Calculated properties

- Ag2TaNbO6 in Fm-3m, No. 225: HSE06@PBE calculated E_g (direct) 3.567 eV
- InGaTe2 in I222: GW (G0W0@PBEsol) (remark: doubtful: the step to a band edge, which was taken from another method's bands, may not hold here) calculated E_g (direct) 0.463 eV
- FeVO4 in F222, on the lattice of FeNbO4: DFT (PBEsol) magnetic moment 0.00 μB per atom
- LT-LCO: PBE+U lattice constant a 8.043 Å; vs expt.: a = 8.002 Å (LT, cubic spinel-type)
- ScGaB2N4 in P-42m, No. 111, -0.8% uniaxial strain parallel to [110]: SCAN hole effective mass m_h* harmonically averaged over directions 1.234 m_0, E_strained − E_unstrained 0.641 meV per atom, uniaxial stress (tension positive) -2.939 GPa
- Ba3HfTi2O9 in P4/mmm, No. 123, under an applied pressure of 9 GPa: DFT (PBEsol) lattice constant a 3.994 Å, lattice parameter c 11.89 Å, D_calc 7.266 g/cc, avg. NN distance r_NN 2.131 Å, shortest O–neighbor distance in the first coordination shell 1.924 Å, distance from O to its farthest first-shell neighbor 2.079 Å
- Co2Ni3Si10 in C2/m, No. 12, +2% (001) biaxial strain, out-of-plane dimension fixed: DFT (PBE) density of states N(E) averaged over approximately E_F ± 0.4 eV 0.210 states/eV per atom, half-trace of the in-plane stress tensor (compression negative) 6.184 GPa
- MnSnSb in Fddd: DFT (PBE) largest local magnetic moment (spin contribution) 2.860 μ_B